Simulation summary

Calculations on the reaction O-H* + Si(OEt)4 → O-Si(OEt)3* + EtOH (first ligand exchange) on amorphous InGaZnO4 with 6.9 OH per nm² (1.16 nm² cell) with RPBE//r2SCAN+rVV10 (remark: r2SCAN+rVV10 missed its lab check on barriers; a more strongly bound state lies off this path; one patch of a glass that a learned potential made) yield an activation barrier (from the adsorbed state) of 1.18 eV. With PBEsol on rescaled r2SCAN geometries, we obtain for Al3Sc in Pm-3m (remark: not checked against measurements) a bulk ballistic conductance per area at 300 K (along [10-1]) of 0.576 ×10¹⁵ S/m². Calculations on the W_i defect in monoclinic HfO2 in P21/c with r2SCAN with HSE06 band edges (remark: a lower state may be missing; a further charge may be stable) yield a highest stable charge of 6 e and a lowest stable charge of 0.00 e. Calculations on a surface O atom (bonded to Si, and to C of the adsorbate; 1.1 Å below the adsorbate-free surface's top heavy atom) beside reacted MeCHO (inserted into a surface Si-O bond) on am-SiO2 with a surface F concentration of 4.1 at./nm² (areal coverage of 0.69 per square nanometer) with HSE06 ΔSCF on r2SCAN+rVV10 geometries (remark: its lab check passed, but had no case like this; one small patch, and a learned potential made the glass; the surface is metastable, as it has a lower form; other products may be lower) yield a core-level O 1s binding energy (from the vacuum level of the adsorbate-free surface, calibrated to one measured line) of 538.53 eV and a core-level O 1s binding-energy shift (relative to the substrate's own line) of -0.27 eV. With RPBE ΔSCF on r2SCAN+rVV10 geometries, we obtain for a C atom (bonded to 2 H, C and Al) of intact adsorbed AlEt3 on bare Ru(0001) (coverage 0.99 per nm²) (remark: not checked against measurements; partly dissociated, with a bond stretched by over 18%) a core-level C 1s binding-energy shift (relative to C bonded to 2 H, C and Al in gaseous AlEt3, after adding the adsorbate-free surface's work function) of -0.95 eV. Calculations on the reaction Si4H10(g) → Si2H5* + Si2H5* (dissociative adsorption; the two halves go to facing atoms of two dimer rows) at whichever two nearby dimer atoms give the lowest path (bare Si and bare Si) on 2×1 reconstruction of the clean Si(001) surface (periodic surface cell, 2.36 nm²) with r2SCAN+rVV10 yield a Si-Si distance at the transition state (a bond that the reaction forms, shorter of two) of 3.06 Å, a Si-Si distance at the transition state (a bond that the reaction forms, longer of two) of 3.39 Å, a Si-Si distance at the transition state (a bond that the reaction breaks) of 2.41 Å and a lower bound on the transition state's imaginary frequency of 61 cm-1. Calculations on the reaction Rh(Me-amd)(CO)2* + H* → Rh(CO)2* + HMe-amd* on Rh(111) (HMe-amd: N,N'-dimethylacetamidine, Me-amd: N,N'-dimethylacetamidinate) with RPBE//rev-vdW-DF2 (remark: DFT didn't follow the whole path) yield an activation barrier from the separately adsorbed reactants of 0.70 eV. With HSE06, we obtain for interstitial H near the interface of pseudomorphic Al0.25Ga0.75N on GaN(0001) (2.5 Å into the Al0.25Ga0.75N from interface 1, the Ga face, (0001), of GaN against Al0.25Ga0.75N, bonded to 1 Ga + 1 N at charge +1, bonded to 1 Al + 2 Ga at charge -1) (remark: one site in one model; its depth differs with its charge; this method missed its lab check) an effective correlation energy U (charge 0) of -1.66 eV. With harmonic transition-state theory on rev-vdW-DF2, we obtain for the reaction CH3C(CH)O* + O* → CH3C(C)O* + OH* on Mo(321) (remark: this method missed its lab check on barriers) a log10 of the forward rate constant in s⁻¹ (200 °C, per site at unit coverages) of 1.3, a log10 of the forward rate constant in s⁻¹ (300 °C, per site at unit coverages) of 3.3, a log10 of the forward rate constant in s⁻¹ (400 °C, per site at unit coverages) of 4.7 and a log10 of the backward rate constant in s⁻¹ (300 °C, per site at unit coverages) of 3.4. With HSE06, we obtain for the As_Te defect in 2H-MoTe2 in P63/mmc (remark: may be too deep; not checked against measurements) a transition level above valence band (0/-1) of 0.27 eV and a transition level below conduction band (0/-1) of 0.94 eV. Calculations on the F_i defect in fcc Ir in Fm-3m (lowest-energy state along the hop path) with r2SCAN (remark: the same calculation in PBEsol missed its lab check) yield an isotropic principal value of the elastic dipole (positive if it expands the crystal) of 33.4 eV. With r2SCAN+rVV10, we obtain for one triplet O2 molecule in amorphous Si2N2O (at one cell's bottleneck, centred 1 Å from the nearest atom of the undisturbed glass, closest contact O to O 2.14 Å, at the transition state) (remark: a learned potential made the glass; the search can miss sites where the gas takes an electron or reacts; for the intact gas, which may also react with the glass; the gas reacts beyond the saddle; the gas is partly an ion, which semilocal DFT favours; another electronic state may be lower) a harmonic wavenumber of the guest with the glass held still (highest mode) of 1310 cm-1, a harmonic wavenumber of the guest with the glass held still (2nd highest mode) of 430 cm-1, a harmonic wavenumber of the guest with the glass held still (3rd highest mode) of 410 cm-1, a harmonic wavenumber of the guest with the glass held still (4th highest mode) of 260 cm-1 and a harmonic wavenumber of the guest with the glass held still (5th highest mode) of 170 cm-1.